Simulation summary

gaseous IrF6, name: iridium hexafluoride | G0W0@ωB97X-D3(BJ)//ωB97X-D3(BJ) (remark: not checked against measurements) | binding energy of occupied level 13, counted from the highest, with levels of like energy grouped 38.3 eV
MoO₂Cl₂(a) → MoO₂Cl(a) + Cl(a) on the Mo(321) surface with a preadsorbed silicon density of 5.4 atoms/nm², in-plane cell area 1.11 nm² | optB88-vdW//rev-vdW-DF2 (remark: the same calculation in rev-vdW-DF2 missed its lab check on clean surfaces' barriers; it may split as it lands; the barrier may be too high, as the path starts above the reactants' lowest state) | activation energy from the adsorbed reactant 0.59 eV